We ran B3LYP-D4/C-PCM on the second intermediate in the aqueous cleavage of the Si-N bond of Si(OPO(OH)2)(OH)2-NHSiH3 (a cluster model of nitride in phosphoric acid) by acid hydrolysis with H3O⁺ (3 further explicit waters, etchant at 1 mol/L, associative path; at this point: adduct) and found that its silicon–nitrogen separation along the bond to the leaving group is 1.988 Å.

We ran HSE06 (relaxed in HSE06) on F interstitial defect in amorphous InGaZnO$_{4}$ (fluoride site at q = -1, bond lengths F–Zn 1.95 and 2.43 Å, F–Ga 2.06 Å, E$_{F}$ at the CBM, referenced to ½F$_{2}$) (remark: a learned potential made the glass; not checked against measurements; one site in one model; includes a lasting rearrangement of the glass) and found that its defect formation energy, q = -1 is -3.11 eV.